DFT results

* clean Si(001)-2×1, band of the Si-As stretch of AsH2 bonded to Si (mixed with the motion of the slab's own bonds; one mode per cell) at the reacting site after the step AsH3(g) → AsH2* + H* (at the two atoms of one dimer (bare Si and bare Sn)), 2.4 nm² cell: r2SCAN+rVV10 (remark: the product may have lower forms; less sure, as it couples to atoms that were held) harmonic frequency 399 cm⁻¹, ω_harm (D in place of H) 411 cm⁻¹
* bare AlN(10-10), Ge atom (in GeH3; bonded to 3 H, and to N of the surface) of reacted GeH4 (split into GeH3 (on N) and H (on Al)), coverage 1.08 per nm²: HSE06 ΔSCF on r2SCAN+rVV10 geometries (remark: its lab check passed, but had no case like this; a 3p hole stands in for the 3d one; other products may be lower) Ge 3d5/2 BE (vs. E_vac of the adsorbate-free surface, one-point calibration to experiment) 36.16 eV
* NbB2 (space group P6/mmm), Mo migration by the vacancy mechanism, on Nb's site, paired with a vacancy of Nb: DFT (r2SCAN) (remark: not checked against measurements; the ideal crystal is unstable in this method; activation energies built on it missed their lab check) in-plane migration barrier, (001) plane 5.55 eV, upper bound on the migration barrier for three-dimensional diffusion 8.23 eV, highest saddle-point energy for solute jumps, relative to the most stable solute–vacancy pair 4.94 eV
* the aqueous oxidation of the Ga-P bond of Ga(OH)2(H2O)-PH2 (a cluster model of GaP) by H2O2, 1 further explicit water, etchant at 1 mol/L, multistep oxidation: LC-ωPBE-D3(BJ)/SMD//B3LYP-D4 (remark: this method missed its lab check; the change with temperature is unreliable; B3LYP-D4 and ωB97M-V disagree, so the saddle may be misplaced; the metal has fewer neighbors than in many solids, so may react far more easily than its film; the metal may hold too few waters; ωB97M-V's barriers on metals are below measured ones) common logarithm of the transition-state theory (TST) rate per bond per second in 1 molar etchant at 80 °C -6.5
* amorphous Ga-Zn mixed oxide with a molar Ga-to-Zn ratio of 5:1, O atom (bonded to 2 Ga and 1 Zn; 2.65 Å from the defect) at interstitial H (charge -1; as a hydroxyl; nearest metals Zn at 2.5 Å, Ga at 2.5 Å, Zn at 2.6 Å, Ga at 2.8 Å and Ga at 3.0 Å): DFT (r2SCAN) (remark: such values missed their lab check; a learned potential made the glass; metals trap two of the electrons) ¹⁷O C_Q 5.54 MHz, η (EFG) 0.76
* anatase TiO2(001) hydroxylated to 4.7 terminal OH per nm², etch step *Ti + *OH + HCl(g) → *Ti-Cl + H2O(g) (HCl turning OH into H2O), surface unit cell of 1.28 nm²: r2SCAN+rVV10 (remark: not checked against measurements; a better way to the gas may need less) overall barrier height with desorption, max(Ej − Ei) for state j after state i 1.64 eV
* H2O2* dissociation to OOH* + H* on O/Rh(111) with 11.9 O atoms/nm², 1.01 nm² surface supercell: rev-vdW-DF2 (remark: not checked against measurements; the layer rearranges into a higher form than its reference, and a lower one may exist; an adsorbed state may be short-lived) reaction energy with each species adsorbed separately 1.03 eV
* [NbO(H2PO4)2(OH)(H2O)2] in aqueous solution, distorted octahedral, singlet, ligand bound by 2 phosphoryl O, protonated at phosphoryl O ×4; ligand, in any protonation state: phosphate: ωB97M-V/SMD//B3LYP-D4 with no outer waters lowest Nb–O_P Wiberg bond index 0.52, max Nb–O(phosphoryl, ligand) WBI 0.63, Nb–O(oxo) Wiberg bond order 1.89, Nb–OH Wiberg bond index 0.95, lowest Nb–OH2 Wiberg bond index 0.17, greatest Nb–Ow Wiberg index among the water ligands 0.33
* SiO2 on Si0.75Ge0.25(110) strained to Si, Si atom (bonded to 3 O at 1.62 to 1.64 Å and 1 Si at 2.41 Å; 1.2 Å from the defect's centre; 4.0 Å into the amorphous SiO2 from the interface) at an O vacancy (charge 0; 3.4 Å into the amorphous SiO2 from the interface) in a stack: PBEsol ΔSCF on HSE06 geometries (remark: atoms' shifts narrowly missed their lab check; one small model of the interface; the frozen core made Si's shifts 12% too large in test molecules; includes this model's interface dipole) Si 2p BE shift (reference: mean line position inside defect-free Si0.75Ge0.25) 3.06 eV, silicon 2p chemical shift excluding final-state screening, referred to the average photoemission line inside the Si0.75Ge0.25 without the defect 1.24 eV, Si 2p CLS, final-state term (zero at the mean line inside defect-free Si0.75Ge0.25) 1.82 eV
* GaAlSb2 (space group P-4m2), H on Sb's site, an ordered alloy, with the pure elements as reservoirs: r2SCAN+rVV10 with HSE06 band edges (remark: not checked against measurements) formation energy ΔEf with the Fermi level at the center of the bandgap 2.95 eV, stable charge state q at midgap EF 0.00 e
* amorphous mixed oxide of indium, gallium and zinc in the atomic proportions 3:2:1, O atom (of a hydroxyl; neighbours Ga at 2.04 Å (which has 5 O), Zn at 2.19 Å (5 O), In at 2.21 Å (7 O); H at 0.974 Å; 0.97 Å from the defect) at interstitial H (charge +1; as a hydroxyl; nearest metals Zn at 2.3 Å, Ga at 2.4 Å, In at 2.6 Å, Ga at 3.0 Å and In at 3.0 Å), 1 eV smearing, energy calibration from the experimental ZnO peak position: r2SCAN with a full core hole (remark: such values missed their lab check; a learned potential made the glass) oxygen K-edge photoabsorption onset (defined by σ reaching 0.25 Mb) 533.68 eV, centre of gravity of the oxygen K-edge X-ray absorption spectrum over 528–548 eV 539.59 eV, O K-edge NEXAFS peak position (1st of 3) 536.2 eV, position of the 2nd of 3 oxygen K-edge absorption peaks 542.0 eV, hν at O K-edge XAS peak 3 of 3 545.9 eV
* amorphous Ga-Zn mixed oxide with a molar Ga-to-Zn ratio of 1:1, Zn atom (bonded to 3 O; to 4 O without the defect; 1.88 Å from the defect) at an O vacancy (charge 0; the missing O was bonded to 1 Ga and 3 Zn; nearest metals Zn at 1.5 Å, Zn at 1.6 Å, Zn at 1.9 Å, Ga at 1.9 Å and Zn at 3.7 Å): LAK on r2SCAN geometries (remark: such values missed their lab check; a learned potential made the glass) ⁶⁷Zn NMR quadrupolar coupling parameter C_Q -23.0 MHz
* initially bare GaAs(110), after adsorbing 4.4 Br per nm², 1.35 nm² cell: r2SCAN+rVV10 (remark: a rebuilt layer, which a real surface needn't reach; this method missed its lab check on level shifts) vacuum level shift relative to the unmodified surface, referenced to the electrostatic potential deep in the slab 0.77 eV
* amorphous mixed oxide of indium, gallium and zinc in the atomic proportions 1:4:1, Ga atom (bonded to 4 O at 1.83 to 1.87 Å) (the higher in coupling of 2 such), defect-free quenched configuration #8: LAK on r2SCAN geometries (remark: such values missed their lab check; a learned potential made the glass) C_Q (e²qQ/h) of ⁷¹Ga 16.7 MHz
* hafnium silicate (space group I41/amd), defect pair of F on the O site and Ti on the Hf site, charge -1, spin 1, about Cs symmetry, nucleus: Ti with 7 O at 2.11 to 2.36 Å, part of the defect and with the most spin: r2SCAN on HSE06 geometries (remark: not checked against measurements; the sign means little, as η is near 1) ⁴⁷Ti QCC 40.0 MHz
* dissociation of adsorbed Zr(CH3)Br3 into adsorbed ZrBr3 and CH3 on the Al-terminated (110) surface of D0₂₃ ZrAl3: RPBE//rev-vdW-DF2 (remark: this method puts whole depositions too far uphill) reaction energy with each species adsorbed separately 0.21 eV
* ferroelectric orthorhombic hafnium oxide, defect pair of Sr on the Hf site and Ta on the Hf site, charge 0, spin 1/2, about C1 symmetry, nucleus: Hf with 7 O at 2.03 to 2.27 Å, 4.0 Å from the atom with the most spin: r2SCAN on HSE06 geometries (remark: this charge is never the stable one; the electron may be partly the host's own; the isotropic part lacks core polarization) isotropic hyperfine coupling constant of ¹⁷⁷Hf 14.0 MHz, dipolar ¹⁷⁷Hf hyperfine coupling constant T (A∥ = a_iso + 2T) 4.87 MHz
* interstitial Ir in amorphous Zn2SiO4, charge state 0, averaged over cells: DFT (r2SCAN) (remark: a learned potential made the glass) Q_Bader(Ir) at the saddle point of the migration path 0.21 e, total magnetization at the diffusion saddle point 1 Bohr magnetons, d_min(Ir–X), X = any atom, migration saddle point 1.96 angstrom, transition-state strain energy of the glass matrix for migration 3.18 eV
* MgF2(110), ligand transfer F* + GaCl3 → Cl* + GaFCl2, which hands Cl to a top Mg atom (originally bonded to 5 F), surface unit cell of 1.58 nm²: ωB97M-V//r2SCAN+rVV10 (remark: not checked against measurements; the ligand ends on another atom) ΔE (separated reactants → separated products) 0.69 eV
* corundum (alumina), Se on the O site, charge +1, spin 1/2, about C2 symmetry, nucleus: Se with 4 Al at 2.18 to 2.33 Å, part of the defect and with the most spin: DD-PBE0 on HSE06 geometries (remark: this charge is never the stable one; the isotropic part lacks core polarization) isotropic ⁷⁷Se hyperfine coupling constant 23.6 MHz, anisotropic ⁷⁷Se hyperfine coupling constant b (A∥ = a + 2b) 396 MHz
* (-111) face of bare monoclinic ZrO2, ordered monolayer of the carboxylic acid C13H23F3O2 (R-COOH → RCOO* + H*, R = 12,12,12-trifluorododecyl, H* on a surface anion), 2.25 molecules/nm², 1 per cell: rev-vdW-DF2 (remark: this kind of calculation missed its lab check; such tilts were far too large) cant angle of the chains from the surface normal 66 degrees
* tungsten mononitride (space group Pm-3m), B at a vacancy trap on the N sublattice, B adjacent to 6 W, counting the cost of creating the vacancy, α-rhombohedral boron as B source, pure N as sink for the removed atom: RPBE on rescaled r2SCAN geometries (remark: not checked against measurements; a site further from the vacancy may bind it more) dissolution energy neglecting zero-point vibrations 2.26 eV
* hexagonal La2O3 (space group P-3m1), Ge on La's site, net spin 0 μB at charge -1 and 1 μB at charge -2: hybrid DFT (HSE06) (remark: one charge is never the lowest (negative U); from an extrapolated curve; such values missed their lab check) reorganisation energy λ for q = -2, starting at the q = -1 equilibrium geometry 2.02 eV
* rhenium (space group P63/mmc), F interstitial, P_F2 = 1 bar, solid solution only, compounds not considered: DFT (r2SCAN) (remark: not checked against measurements) base-10 logarithm of the solid solubility of fluorine at 100 °C in atoms per matrix atom -28.7, base-10 logarithm of the solid solubility of fluorine at 400 °C in atoms per matrix atom -17.9, base-10 logarithm of the solid solubility of fluorine at 800 °C in atoms per matrix atom -12.9